Calculations on a pair of substitutional chlorine (replacing copper) and interstitial nitrogen atoms in Cu (copper) (space group Fm$\bar{3}$m, cubic) (108-site supercell, pair separation 3.84 Å, 1 common host neighbor, N coordinated by 6 Cu) with r²SCAN (remark: not checked against measurements) yield an E$_{bind}$ (> 0 attractive, < 0 repulsive) of 0.016 eV.